Relaxed structures from a DFT study of the reaction Ga(CH3)2* + H* → GaCH3* + CH4(g) (elimination from an adsorbed fragment; the group's CH3 leaves with the other site's H) at two bonded surface atoms (Al-H and N-Ga(CH3)2) on otherwise clean AlN(10-10)

They can include metastable forms and reference structures, such as a clean host or a free molecule. Learned potentials proposed many of the starting structures, and made any amorphous part.

A slab (Al48CGaH19N48), relaxed in r2SCAN+rVV10 with the first 48 atoms held:
117
Lattice="12.4152 0 0 0 9.9456 0 0 0 25" pbc="T T F"
H 0 4.48 6
H 3.104 4.48 6
H 6.208 4.48 6
H 9.311 4.48 6
H 0 9.453 6
H 3.104 9.453 6
H 6.208 9.453 6
H 9.311 9.453 6
H 0 2.213 6.542
H 3.104 2.213 6.542
H 6.208 2.213 6.542
H 9.311 2.213 6.542
H 0 7.186 6.542
H 3.104 7.186 6.542
H 6.208 7.186 6.542
H 9.311 7.186 6.542
Al 0 0 7.501
Al 3.104 0 7.501
Al 6.208 0 7.501
Al 9.311 0 7.501
N 0 1.898 7.501
N 3.104 1.898 7.501
N 6.208 1.898 7.501
N 9.311 1.898 7.501
Al 0 4.973 7.501
Al 3.104 4.973 7.501
Al 6.208 4.973 7.501
Al 9.311 4.973 7.501
N 0 6.871 7.501
N 3.104 6.871 7.501
N 6.208 6.871 7.501
N 9.311 6.871 7.501
Al 1.552 2.486 8.397
Al 4.656 2.486 8.397
Al 7.76 2.486 8.397
Al 10.863 2.486 8.397
N 1.552 4.385 8.397
N 4.656 4.385 8.397
N 7.76 4.385 8.397
N 10.863 4.385 8.397
Al 1.552 7.459 8.397
Al 4.656 7.459 8.397
Al 7.76 7.459 8.397
Al 10.863 7.459 8.397
N 1.552 9.357 8.397
N 4.656 9.357 8.397
N 7.76 9.357 8.397
N 10.863 9.357 8.397
N 1.556 1.879 10.181
N 4.656 1.875 10.173
N 7.756 1.878 10.179
N 10.863 1.878 10.182
Al 1.549 4.936 10.193
Al 4.655 4.94 10.187
Al 7.762 4.936 10.192
Al 10.863 4.935 10.202
N 1.553 6.847 10.18
N 4.656 6.848 10.178
N 7.759 6.846 10.179
N 10.863 6.847 10.18
Al 1.552 9.915 10.196
Al 4.656 9.913 10.195
Al 7.76 9.914 10.195
Al 10.863 9.911 10.198
Al 0 7.454 11.048
Al 3.105 7.461 11.045
Al 6.206 7.461 11.044
Al 9.311 7.454 11.048
Al 0.004 2.481 11.051
Al 3.116 2.474 11.062
Al 6.196 2.473 11.059
Al 9.307 2.48 11.051
N 0.003 4.366 11.096
N 3.106 4.363 11.078
N 6.206 4.363 11.075
N 9.308 4.366 11.096
N 0 9.339 11.088
N 3.103 9.341 11.083
N 6.209 9.34 11.082
N 9.311 9.339 11.088
N 0.004 1.856 12.889
N 3.112 1.853 12.879
N 6.202 1.852 12.872
N 9.307 1.856 12.89
Al 3.089 4.929 12.907
Al 6.222 4.93 12.901
N 0.002 6.82 12.886
N 3.105 6.826 12.881
N 6.206 6.826 12.879
N 9.31 6.82 12.885
Al 0.004 4.92 12.971
Al 9.306 4.919 12.971
Al 0 9.899 12.96
Al 3.102 9.902 12.954
Al 6.21 9.902 12.952
Al 9.311 9.899 12.96
Al 1.567 2.58 13.536
Al 7.743 2.579 13.537
Al 10.863 2.59 13.531
Al 1.552 7.569 13.524
Al 4.657 7.571 13.541
Al 7.759 7.568 13.523
Al 10.863 7.564 13.526
Al 4.659 2.475 13.708
N 1.571 4.338 13.737
N 4.657 4.345 13.67
N 7.738 4.338 13.737
N 10.863 4.34 13.737
N 1.552 9.315 13.725
N 4.656 9.32 13.713
N 7.759 9.315 13.724
N 10.863 9.313 13.725
Ga 4.714 3.96 15.654
H 3.849 6.304 16.05
H 5.638 6.283 16.039
C 4.74 5.785 16.427
H 4.747 5.875 17.512
